DFT results

quartz (silica) [P3<sub>2</sub>21, trigonal], pair made of a substitutional P impurity at the Si site and interstitial O (P<sub>Si</sub>–O<sub>i</sub>), charge +1, C1 symmetry, local vibrational mode: the 2nd highest of 2, shared by the defect's P and O, in a phonon gap
functional: r2SCAN
remark: its lab check passed, but had no case like this
harmonic vibrational frequency: 922 cm^-1
harmonic vibrational frequency with ¹⁸O substituted for ¹⁶O at the defect O atom: 905 cm^-1
ω<sub>harm</sub> (¹⁶O → ¹⁸O at an O 1.47 Å from the defect O): 904 cm^-1

dimerized Si(100) slab (2×1 reconstruction, one terminal H per dimer atom), band of the umbrella of CH3 bonded to C (one mode per cell) at the reacting site after the step Si-H* + Si(nPr)Cl3 → Si-Si(nPr)Cl2* + HCl, cell covering 1.2 square nanometres
functional: PBEsol
remark: the product may have lower forms
harmonic frequency: 1335 cm^-1